At the PBEsol+SOC level, PtZn3 [I4/mmm] shows an intraband plasma frequency Ωp of 6.3 eV, an rms Fermi velocity of 0.96 ×10⁶ m/s, a logarithmic average phonon frequency ω_log of 11 meV, an α²F(ω)/ω-weighted RMS phonon energy of 13 meV, a λ⟨ω²⟩ of 63 meV² and a phonon energy at which the cumulative electron-phonon coupling λ(ω) reaches half its total of 10 meV. At the r²SCAN level, Ba4CaMg3 [Pmmm, no. 47] shows a plasma energy ħω_p along a of 3.0 eV, a Drude plasma frequency along b of 2.5 eV and a c-axis plasma frequency of 2.3 eV. At the r²SCAN level, ThRhSn [P-62m, no. 189] shows a plasma energy ħω_p along a of 1.6 eV and a c-axis plasma frequency of 2.9 eV. According to PBEsol+SOC, LaOsGe3 [I4mm, no. 107] has an intraband plasma frequency Ωp of 3.6 eV, an rms Fermi velocity of 0.49 ×10⁶ m/s, a spin-summed density of states at the Fermi energy of 0.41 per eV per atom, an electron–phonon coupling constant λ of 0.37, a λtr of 0.37 and an energy below which phonons contribute 50% of the transport coupling constant λtr of 14 meV.